Computed values

Calculations on vacancy-mediated migration of Pd in zirconium carbide (Fm-3m, no. 225) (substitutional on the C site, paired with V_C) with RPBE on r²SCAN geometries (remark: not checked against measurements) yield a solute-vacancy binding energy (positive if they attract) of 0.17 eV.

With PBEsol on r²SCAN geometries, we obtain for vacancy-mediated migration of Na in Ti₂CN (I4₁/amd, no. 141) (ordered compound, not a random alloy, X_Ti–V_Ti pair (X = migrating atom)) (remark: not checked against measurements) a solute-vacancy binding energy (positive if they attract) of -0.08 eV.

With r2SCAN meta-GGA, we obtain for vacancy-mediated migration of Os in tantalum carbide (Fm-3m, no. 225) (substitutional on the Ta site, paired with V_Ta) (remark: not checked against measurements) a solute-vacancy binding energy (positive if they attract) of 0.32 eV.

With r2SCAN meta-GGA, we obtain for vacancy-mediated migration of Sn in niobium disilicide (P6₂22, no. 180) (substitutional on the Si site, paired with V_Si) (remark: not checked against measurements) a solute-vacancy binding energy (positive if they attract) of 0.41 eV.